Computed values

MoTi2Zr (P4/mmm) by r²SCAN => reflectance at 589 nm 56.76 %, refractive index at 589 nm 3.247, extinction coefficient at 589 nm 3.464, refractive index at 193 nm 0.810, extinction coefficient at 193 nm 2.187
Sr3Fe2SnO9 (P-3m1) by GGA-PBEsol => lattice constant a 5.494 Å, lattice constant c 6.746 Å, density 6.001 g/cm³, mean distance to the nearest neighbour 2.070 Å
Cd6MgS3Se4 (R3m) by GGA-PBEsol (remark: doubtful) => density of states within about 0.4 eV of the Fermi level 0.192 states/eV per atom
Zn3FeZr2 (P6_3/mmc) by GGA-PBEsol => density 7.815 g/cm³, mean distance to the nearest neighbour 2.653 Å, lattice constant a 5.041 Å, lattice constant c 8.389 Å, mean distance from the Zn site to its 12 nearest neighbours 2.759 Å
Ni5PdPtFe (P4/mmm) by LDA => volume 11.4 Å³/atom
Cs2ScI5 (P4/mmm) by BLYP => volume 58.6 Å³/atom
Al4Sc2InN7 (R3m), +2% biaxial (0001) strain at constant perpendicular cell length by BEEF-vdW => computed band gap 1.65 eV
C4H9N7 (P2_1/m) by HSE06+D3(BJ) => computed band gap 6.63 eV